Formula  System  Method  Remark  Result
thermal ALD of CoSi2 on Co/Si-terminated CoSi2(110) from CoH(PF3)4, then SiH4  doses: 10 Pa for 2 s then 100 Pa for 10 s, with 5 s purges  a mean-field microkinetic model on optB88-vdW//rev-vdW-DF2 (worse than guessing on published processes)  this model missed its lab check; growth from the precursor alone may be false; some by-products' volatility is assumed; no growth of CoSi2; that may be false, as this functional puts deposition too far uphill; not yet steady  net Co GPC at 400 °C 0.033 atoms/nm²; net Si GPC at 400 °C 0.066 atoms/nm²
thermal ALD of cobalt films on Co(0001) from CoH(PF3)4, with CH3CH2OH as the second reactant  doses: 10 Pa for 2 s then 100 Pa for 10 s, with 5 s purges  a mean-field microkinetic model on optB88-vdW//rev-vdW-DF2 (worse than guessing on published processes)  this model missed its lab check; saturation is unsure, as dense layers rebuild the surface; unlimited, CVD-like growth from an endless supply of gas, with solid C favoured  net Co GPC at 100 °C 2.6 atoms/nm²